First-principles data

GGA-PBEsol run on (0001)-oriented β-Si₃N₄ with 6.0 NH₂ and 6.0 NH surface species per nm², band of the N-H stretch of hydrogen-bonded NH2 bonded to Mo and Si (one mode per cell) at the reacting site after the step Mo(CO)6 → Mo(CO)5* + CO, 1.5 nm² cell (remark: such values missed their lab check in r2SCAN+rVV10; the product may have lower forms) finished: harmonic frequency = 3103 1/cm
r²SCAN run on In₄Rh₂Zr₅ (Pbam), r2SCAN structure, axes c < a < b finished: areal ballistic conductance for transport normal to the (111) plane = 0.332 ×10¹⁵ S/m²
r2SCAN+rVV10 run on NH adsorbed on Ru(0001), with a full layer of H in fcc hollows, coverage 0.99 per nm², intact (remark: at best metastable, as a reacted form is lower in r2SCAN+rVV10; a bond of the surface opens) finished: deformation energy of the substrate = 1.05 eV, adsorbate distortion energy = 0.02 eV, ΔE_int of the deformed adsorbate and slab = -4.95 eV, nonlocal vdW term of the adsorption energy = -0.15 eV, ZPE change on adsorption = 0.20 eV, highest harmonic wavenumber of the adsorbate = 3499 1/cm
PBEsol ΔSCF on r2SCAN+rVV10 geometries run on hydrogen-passivated Si₀.₅Ge₀.₅(100)-2×1 surface (one H on each dimer atom), F atom (bonded to Si of the surface; one of 2 alike) of reacted SF6 (split into F4S (with no bond to the surface) and 2 × F (on Si)), coverage 0.82 per nm² (remark: not checked against measurements; one random arrangement of the alloy; other products may be lower) finished: F 1s CLS vs. S-bonded F in gas-phase SF₆ = -4.30 eV
GGA-PBEsol run on gallium monoarsenide, substitutional P on the Ga site (P_{Ga}), neutral (remark: from a small supercell, whose images affect the defect strongly; the force constants are rough) finished: isotropic on-site force constant of P = 7.4 eV/Å²
r2SCAN+rVV10 run on freestanding HfO₂ membrane with (101) faces and 8 cation layers, derived from the polar oIII polymorph (Pca2_1), polar axis c, with 1 H2O taken up on each face per 36 Å² cell (remark: not checked against measurements; includes the effect of the field from its faces' net charge; it may have no barrier to the lower form; only metastable) finished: surface excess stress per side of the slab, parallel to the 5.01 Å cell axis (negative if compressive) = -2.90 N/m, excess in-plane normal force per unit width per face perpendicular to the 5.01 Å cell edge (positive in tension) = 1.79 N/m, magnitude of the excess shear stress per face along the 5.01 Å cell edge = 0.66 N/m
PBE0-D3(BJ)/SMD//B3LYP-D4 run on aqueous cleavage of the Si-O bond of Si(OH)3-OAl(OH)3⁻ (a cluster model of a silicate of Al) by acid hydrolysis with H3O⁺, 3 further explicit waters, etchant at 1 mol/L, associative path (remark: this method missed its lab check; the metal has fewer neighbors than in many solids, so may react far more easily than its film; the metal may hold too few waters; forms with a further bridge, which can be much lower, were left out) finished: free energy of activation ΔG_act (25 °C, max. rise from reactants or any prior minimum) = 85.8 kJ/mol, base-10 logarithm of the per-bond Eyring rate in s⁻¹ at 25 °C and an etchant concentration of 1 mol L⁻¹ = -2.2
r2SCAN+rVV10 run on pseudomorphic V on Rh(110) finished: pseudomorphic biaxial strain against an fcc (110) layer at unchanged atomic volume (positive if stretched) = 1.1 %
r2SCAN+rVV10//rev-vdW-DF2 run on CH₃CHC on the (111) surface of rhodium (remark: the same calculation in rev-vdW-DF2 missed its lab check; the slab's lower magnetic state isn't used) finished: reaction energy of formation from gaseous CH₄ and gaseous H₂ = 2.14 eV
r2SCAN+rVV10 run on isolated Zr atom on suspended single-layer h-BN containing a hexavacancy (one hexagonal ring removed), where it lands (remark: this method missed its lab check) finished: vertical distance from the sheet midplane = 0.00 Å
ωB97M-V//ωB97X-D3(BJ) run on gas-phase dissociation PO(OMe)⁺ → P(OMe)⁺ + O (remark: not checked against measurements) finished: D(0 K) = 4.52 eV
HISS run on aluminium nitride, N vacancy (V_{N}), net spin 0 μB at charge +3 and 1 μB at charge +2 (remark: such values missed their lab check) finished: vertical emission energy for radiative capture of an electron by the defect in charge state +3 = 3.97 eV, vertical electron photoionization energy of the defect in charge state +2 = 6.51 eV, vertical emission energy for radiative hole capture at charge state +2 = 0.11 eV, vertical photoionisation energy for hole release from charge state +3 = 2.64 eV
HSE06-D3//r2SCAN+rVV10 run on AlMe2(OiPr) adsorbed on amorphous Al2O3 with 7.2 OH per nm², coverage 0.90 per nm², intact (remark: not checked against measurements; one small patch, and a learned potential made the glass; counts from the monomer, though the vapour can be largely dimers; the surface is metastable, as it has a lower form; a bond of the surface opens) finished: E_ads (negative for stable adsorption) = -2.55 eV
HSE06-D3//r2SCAN+rVV10 run on CHF3 adsorbed on α-quartz SiO2(0001) with 9.7 geminal silanols per nm², coverage 0.70 per nm², intact (remark: the same calculation in r2SCAN+rVV10 missed its lab check) finished: E_ads (negative for stable adsorption) = -0.19 eV
r²SCAN run on low-density a-InGaZnO₄ (ρ = 5.24 g/cm³), O atom (bonded to 1 In, 1 Ga and 1 Zn; 3.82 Å from the defect) at interstitial H (charge +1; as a hydroxyl; nearest metals Zn at 2.4 Å, In at 2.5 Å, In at 2.7 Å, In at 2.7 Å and Zn at 3.6 Å) (remark: such values missed their lab check; a learned potential made the glass) finished: nuclear quadrupole coupling constant C_Q of ¹⁷O = 4.16 MHz, electric field gradient asymmetry parameter = 0.29
ωB97M-V//ωB97X-D3(BJ) run on H loss from gas-phase C₂F₅CH₂OH⁺ to give rearranged CF₃CF₂CH₂O⁺, parent molecule: 2,2,3,3,3-pentafluoro-1-propanol (remark: not checked against measurements) finished: D(0 K) = 1.41 eV
GGA-PBEsol run on wurtzite AlN with B on 8.33% of the cation sites, (0001) film at +2% biaxial strain, one quasi-random Al44B4N48 cell (remark: not checked against measurements) finished: longitudinal sound velocity v_33^D = 10.50 km s⁻¹
r²SCAN run on amorphous In-Ga-Zn-O (In:Ga:Zn = 4:2:3), Zn atom (bonded to 5 O; 3.83 Å from the defect) at interstitial H (charge -1; as H on metal; nearest metals Zn at 1.6 Å, In at 1.9 Å, In at 2.4 Å, In at 3.1 Å and In at 3.2 Å) (remark: not checked against measurements; a learned potential made the glass; usually not the lowest form at this charge; includes a lasting rearrangement of the glass; without the cell's charged background, about 0.2 eV higher per unit of positive charge; with the core hole its sign may differ) finished: Zn 1s binding energy shift in the initial-state approximation, relative to the Zn mean in the pristine film = -0.17 eV, Zn 1s binding energy shift without final-state effects, relative to the same atom in the absence of the defect = 0.12 eV
r2SCAN+rVV10 run on Sc-substituted m-phase ZrO₂ (P21/c) with a Sc cation fraction of 6.25% and a compensating O-vacancy fraction of 1.56%, clamped to the polar phase's (111) plane at +3% biaxial strain, in its own lowest orientation, one quasi-random Zr30Sc2O63 cell (remark: not checked against measurements) finished: tr(ε^S)/3 (static, relative) = 21.0, static κ normal to the film at fixed strain, with the long axis about 55° and the 2-fold axis about 55° off the film normal and the normal in the obtuse angle = 21.3, ε_∞ (mean) = 4.95, minimum principal static dielectric constant (clamped, constant strain) = 17.7, ε_2^S (static, ε_1^S ≤ ε_2^S ≤ ε_3^S, principal values) = 21.9, largest eigenvalue of the static dielectric tensor at fixed strain = 23.5
ωB97M-V//ωB97X-D3(BJ) run on the gas-phase dissociative electron attachment e⁻ + LaF2 → LaF + F⁻ (remark: not checked against measurements; spin-contaminated) finished: E_th (thermochemical, 0 K) = 3.25 eV
r2SCAN-D4//PBE0-D3(BJ) run on gas-phase reaction As(OiPr)3 + H2O → As(OH)(OiPr)2 + iPrOH (remark: not checked against measurements; the barrier from the reactants' complex may be much higher) finished: ΔH^‡ at 298 K for one step, referenced to isolated reactants = 80.0 kJ/mol
detailed balance with unit sticking on r2SCAN+rVV10//rev-vdW-DF2 run on SiH3F adsorbed on Si/Ti-terminated Ti5Si3(0001) (remark: the same calculation in rev-vdW-DF2 missed its lab check on binding energies; run without spin, with rev-vdW-DF2's change with spin added; the program warned about an electronic state) finished: log10 of the desorption rate constant in s⁻¹ at 200 °C = -11.6, log10 of the desorption rate constant in s⁻¹ at 300 °C = -6.6, log10 of the desorption rate constant in s⁻¹ at 400 °C = -3.2
ωB97M-V//r2SCAN+rVV10 run on otherwise H-terminated Si(001)-(2×1), reaction Cl* + H* → HCl(g) (recombinative desorption) at neighbouring atoms of two dimers in one row (Si-Cl and Si-H), 2.36 nm² cell (remark: not checked against measurements) finished: reaction energy to the separated products = 3.51 eV
ωB97M-V//ωB97X-D3(BJ) run on ligand redistribution WOCl₄(g) + Al(CH₃)₃(g) → WO(CH₃)Cl₃(g) + Al(CH₃)₂Cl(g) (remark: not checked against measurements) finished: H(TS) − ΣH(isolated starting reactants) at 298 K for step 2 of 2 on the singlet path = -35.0 kJ/mol
HSE run on missing nitrogen atom near the interface of Al₀.₅Ga₀.₅N coherently grown on GaN(0001), 6.2 Å into the GaN from interface 2, the N face, (000-1), of GaN against Al0.5Ga0.5N, at a site bonded to 4 Ga (remark: one site in one model) finished: integrated spin density in charge state -1 = 0.00 μ_B, smallest Ga-Ga interatomic distance across the vacant site (charge state -1) = 2.66 Å
r²SCAN run on tantalum(III) nitride (P-6m2), freestanding (0001) thin film (t = 0.72 nm), 5 atomic layers, both faces Ta-terminated, with 6.7 O atoms/nm² adsorbed in an ordered layer on the top face (remark: this method missed its lab check on elements' work functions) finished: WF (avg. of top and bottom faces) = 5.21 eV
r²SCAN run on amorphous Ga2O3, O atom (bonded to 3 Ga; 2.42 Å from the defect) at an O vacancy holding one H (charge -1; as H on metal; the missing O was bonded to 3 Ga; nearest metals Ga at 1.7 Å, Ga at 1.8 Å, Ga at 2.5 Å, Ga at 3.0 Å and Ga at 3.7 Å) (remark: not checked against measurements; a learned potential made the glass; metals trap two of the electrons, and in HSE06 such forms are almost never as stable as charge +1; without the cell's charged background, about 0.2 eV higher per unit of positive charge; with the core hole its sign may differ) finished: O 1s binding energy shift in the initial-state approximation, relative to the O mean in the pristine film = 0.03 eV, O 1s binding energy shift without final-state effects, relative to the same atom in the absence of the defect = 0.00 eV
CCSD(T)//ωB97X-D3(BJ) run on the gas-phase dissociative ionization e⁻ + InMe2I → InMeI⁺ + CH3 + 2 e⁻ (remark: not checked against measurements) finished: E_th (thermochemical, 0 K) = 9.30 eV
ωB97M-V//ωB97X-D3(BJ) run on pre-reactive complex for gas-phase ligand exchange between AlCl₃ and Al(C₂H₅)₃ to form Al(C₂H₅)Cl₂ and Al(C₂H₅)₂Cl, singlet (remark: not checked against measurements) finished: 298 K enthalpy referenced to the isolated reactants = -55.8 kJ/mol
LC-ωPBE-D3(BJ)/SMD//B3LYP-D4 run on hydrolysis of Si(OH)₃–OSi(OH)F₂ (a cluster mimicking SiO₂) at the Si–O bond promoted by H₃PO₄(aq), 3 further explicit waters, etchant at 1 mol/L, associative path (remark: this method missed its lab check; in ωB97M-V/SMD it lies below a neighboring minimum, so is no barrier from that side) finished: first transition-state free energy referenced to the reactants at infinite separation (silicon–oxygen bond formation, 25 °C) = 40.8 kJ/mol, relative Gibbs energy of TS2 (hydrogen transfer, 25 °C, separated reactants as zero) = 67.4 kJ/mol, Gibbs free energy of TS3 (Si-O bond cleavage and H transfer) relative to the separated reactants at 25 °C = 63.5 kJ/mol
transition-state theory on optB88-vdW//r2SCAN+rVV10 run on bare Cu(111), HfCl4 adsorbed on a full inhibitor layer of ethanol (bound by EtOH → C2H5O* + ½ H2; 4.7 per nm²), 1.48 nm² cell, gas at 10 Pa (remark: not checked against measurements; with estimated vibrations) finished: log10 of the equilibrium fractional coverage of the molecular (non-dissociated) precursor state at 250 °C, ignoring its reactions = -8.8
ωB97M-V//ωB97X-D3(BJ) run on dissociation of gaseous Sn(O₂CH)₂ into Sn(O₂CH) and O₂CH (remark: not checked against measurements) finished: ΔE_diss(0 K) = 4.31 eV